Within HSE06, a (110) film of PdAl (about 10 Å thick) is found to have an E_vac − EF of 4.6 eV.